DFT results

An O atom (bonded to 1 Ga and 3 Zn; 3.50 Å from the defect) at interstitial H (charge +1; as a hydroxyl; nearest metals Zn at 2.5 Å, Zn at 2.5 Å, Zn at 2.6 Å, Ga at 3.1 Å and In at 3.6 Å) in amorphous oxide with a metal composition of In:Ga:Zn = 1:3:6 was studied in r2SCAN meta-GGA (remark: such values missed their lab check; a learned potential made the glass; includes a lasting rearrangement of the glass), where its ¹⁷O QCC (C_Q) equals 2.29 MHz and its η$_Q$ equals 0.74. Within RPBE//r2SCAN+rVV10, the reaction SiH3(NSi2H6) → SiH3* + NSi2H6* (dissociative adsorption) on TiN(100) clean surface (in-plane supercell area 1.16 nm²) (remark: not checked against measurements; its electronic state is in doubt) is found to have a reaction energy relative to the separated reactants, product at the best site found of 0.19 eV.